| Crystal | Symmetry | Functional | Remark | Highest optical phonon frequency at Γ [cm^-1] |
|---|---|---|---|---|
| Pt2NiAgAl6 | P3m1, #156 | DFT (PBEsol) | without LO-TO splitting | 383 |
| CaRuBN | P4/nmm, #129 | DFT (PBEsol) | without LO-TO splitting | 1303 |
| RaCd2P2 | P-3m1, #164 | PET-MAD-S 1.6 (machine-learned potential) | without LO-TO splitting | 286 |
| Co3Cu5 | R-3m, #166 | DFT (PBEsol) | without LO-TO splitting | 283 |